Simulation summary

formula & symmetry & method & theoretical E$_{g}$ [eV] \\
\hline
KNa$_{2}$OPS$_{3}$ & Cm, No. 8 & HSE06 & 4.21 \\
MgScHf & P3m1 & r2SCAN & 0.00 \\
B$_{6}$HfTa$_{2}$ & P6/mmm, No. 191 & HSE06 & 0.00 \\
AlGaS$_{2}$SeTeZn & P1, No. 1 & HSE06 & 2.45 \\